DFT results

Calculations on Ga on Mg's site next to a vacancy of Mg in MgO (Fm-3m) (charge +1, spin 1, about C2v symmetry, nucleus: Mg with 6 O at 2.01 to 2.23 Å, 2.23 Å from the atom with the most spin, mean of 2 alike) with DFT-HSE06 (remark: the isotropic part lacks core polarization) yield a smallest-magnitude principal value of the ²⁵Mg hyperfine tensor of 1.97 MHz, a principal value of A(²⁵Mg) with the second-largest magnitude of 3.24 MHz and a principal value of A(²⁵Mg) with the greatest magnitude of 3.24 MHz.